DFT results

3R-Nb2CS2; r²SCAN; spin polarisation of the current, negative for the minority spin: 0.00 %; lowest plasma frequency of any direction: 1.86 eV; highest plasma frequency of any direction: 4.62 eV; resistivity times mean free path: 19.3 10⁻¹⁶ Ω m²; resistivity times mean free path, along the best axis: 14.1 10⁻¹⁶ Ω m²; resistivity times mean free path, along the worst axis: 76.8 10⁻¹⁶ Ω m²
Ca3N (space group P-3m1), wavelength: 1064, thickness: 10; PBEsol; least plasma energy over polarisations: 0.67 eV; ratio of the second-greatest to the greatest of the three principal plasma energies: 1; reflectance at 1064 nm: 66 %; plasmonic quality −ε1/ε2 at 1064 nm: 0.40; lightness L*: 63; redness a*: 7
Sc2OsIr(110) slab (space group Fm-3m); r²SCAN; surface energy: 2.3 J/m²
Y3Sb5O12 (space group I-43m); r²SCAN; formation energy: -2.4 eV per atom